formula	space group	case	theory	remark	mask ΔBF between two pitches [nm]	thickness needed to block 193 nm light to OD 3 [nm]	photomask dense-line image contrast [%]	film n at 193 nm	extinction coefficient k of the film at 193 nm
orthorhombic Mn2BeB	#38	gap: HSE06	an index that was given by hand	with an index that was given by hand	5.7	51	97.1	2.20	2.04